Simulation summary

Calculations on boron hopping between interstitial positions in ditantalum nitride (Ta$_2$N) (P$\bar{3}$1m) (in its stable configuration B displaces N and occupies its site, in the direction of fastest diffusion, which lies in the (001) plane) with RPBE + harmonic transition-state theory on rescaled r2SCAN geometries and vibrations (remark: not checked against measurements; the lowest interstitial has a host atom off its site, which may take a high barrier to reach; in the undisturbed crystal it would dissolve less, bind to vacancies more strongly and perhaps move faster; reaching this path from the most stable site may cost more) yield a log10 of the diffusivity in m²/s (100 °C) of -45.1, a log10 of the diffusivity in m²/s (400 °C) of -28.0, a log10 of the diffusivity in m²/s (800 °C) of -20.1, an activation energy of diffusion (Arrhenius slope at 400 °C) of 2.84 eV and a log10 of the diffusion prefactor D0 in m²/s (400 °C) of -6.8.
With RPBE + harmonic transition-state theory on rescaled r2SCAN geometries and vibrations, we obtain for phosphorus hopping between interstitial positions in dinickel silicide (Ni$_2$Si) (Pnma) (parallel to [010], the direction of highest diffusivity, at equilibrium P replaces one Si and pushes it off its site) (remark: not checked against measurements; the lowest interstitial has a host atom off its site, which may take a high barrier to reach; in the undisturbed crystal it would dissolve less, bind to vacancies more strongly and perhaps move faster; the small cell strains the saddle, raising its energy; most of the impurity would be trapped at vacancies, so a measured diffusivity would be lower; reaching this path from the most stable site may cost more) a log10 of the diffusivity in m²/s (100 °C) of -14.4, a log10 of the diffusivity in m²/s (400 °C) of -10.6, a log10 of the diffusivity in m²/s (800 °C) of -8.9, an activation energy of diffusion (Arrhenius slope at 400 °C) of 0.63 eV and a log10 of the diffusion prefactor D0 in m²/s (400 °C) of -5.9.
With RPBE + harmonic transition-state theory on rescaled r2SCAN geometries and vibrations, we obtain for He migration by the interstitial mechanism in CoSi2 (Fm-3m) (on the way He takes a site of Co and pushes that atom out) (remark: not checked against measurements; one saddle of the network is mostly a move of host atoms, with an assumed prefactor) a log10 of the diffusivity in m²/s (100 °C) of -35.5, a log10 of the diffusivity in m²/s (400 °C) of -22.2, a log10 of the diffusivity in m²/s (800 °C) of -16.0, an activation energy of diffusion (Arrhenius slope at 400 °C) of 2.22 eV and a log10 of the diffusion prefactor D0 in m²/s (400 °C) of -5.5.
With r2SCAN+rVV10 + harmonic transition-state theory on rescaled r2SCAN geometries and vibrations, we obtain for fluorine hopping between interstitial positions in tungsten carbide (WC) (P$\bar{6}$m2) (F kicks out C and occupies its site en route, direction of slowest transport, parallel to the (001) plane) (remark: not checked against measurements; a lower path may have been missed; most of the impurity would be trapped at vacancies, so a measured diffusivity would be lower) a log10 of the diffusivity in m²/s (100 °C) of -55.0, a log10 of the diffusivity in m²/s (400 °C) of -33.0, a log10 of the diffusivity in m²/s (800 °C) of -22.8, an activation energy of diffusion (Arrhenius slope at 400 °C) of 3.65 eV and a log10 of the diffusion prefactor D0 in m²/s (400 °C) of -5.7.
Calculations on chlorine hopping between interstitial positions in vanadium aluminum carbide (V$_2$AlC) (P6$_3$/mmc) (transport along [001], the axis of lowest mobility) with r2SCAN + harmonic transition-state theory (remark: not checked against measurements; one saddle of the network is mostly a move of host atoms, with an assumed prefactor; most of the impurity would be trapped at vacancies, so a measured diffusivity would be lower) yield a log10 of the diffusivity in m²/s (100 °C) of -69.9, a log10 of the diffusivity in m²/s (400 °C) of -41.1, a log10 of the diffusivity in m²/s (800 °C) of -27.8, an activation energy of diffusion (Arrhenius slope at 400 °C) of 4.77 eV and a log10 of the diffusion prefactor D0 in m²/s (400 °C) of -5.4.
Calculations on helium hopping between interstitial positions in cobalt (Co) (P6$_3$/mmc) (ferromagnetic, in the slowest direction, within the (001) plane) with r2SCAN + harmonic transition-state theory on rescaled RPBE geometries and vibrations (remark: not checked against measurements; rough, as the barrier is comparable to kT; this functional tends to overestimate metals' moments; most of the impurity would be trapped at vacancies, so a measured diffusivity would be lower) yield a log10 of the diffusivity in m²/s (100 °C) of -9.2, a log10 of the diffusivity in m²/s (400 °C) of -8.1, a log10 of the diffusivity in m²/s (800 °C) of -7.6, an activation energy of diffusion (Arrhenius slope at 400 °C) of 0.17 eV and a log10 of the diffusion prefactor D0 in m²/s (400 °C) of -6.8.
Calculations on B migration by the interstitial mechanism in MoSi2 (I4/mmm) (in the slowest direction, within the (001) plane) with RPBE + harmonic transition-state theory on rescaled r2SCAN geometries and vibrations (remark: not checked against measurements; most of the impurity would be trapped at vacancies, so a measured diffusivity would be lower) yield a log10 of the diffusivity in m²/s (100 °C) of -39.7, a log10 of the diffusivity in m²/s (400 °C) of -24.7, a log10 of the diffusivity in m²/s (800 °C) of -17.7, an activation energy of diffusion (Arrhenius slope at 400 °C) of 2.50 eV and a log10 of the diffusion prefactor D0 in m²/s (400 °C) of -5.9.
Calculations on carbon hopping between interstitial positions in molybdenum mononitride (MoN) (Pnma) (parallel to [001], the direction of highest diffusivity, at equilibrium C replaces one N and pushes it off its site) with r2SCAN+rVV10 + harmonic transition-state theory on rescaled r2SCAN geometries and vibrations (remark: not checked against measurements; a lower path may have been missed; most of the impurity would be trapped at vacancies, so a measured diffusivity would be lower; reaching this path from the most stable site may cost more) yield a log10 of the diffusivity in m²/s (100 °C) of -49.8, a log10 of the diffusivity in m²/s (400 °C) of -30.5, a log10 of the diffusivity in m²/s (800 °C) of -21.5, an activation energy of diffusion (Arrhenius slope at 400 °C) of 3.21 eV and a log10 of the diffusion prefactor D0 in m²/s (400 °C) of -6.4.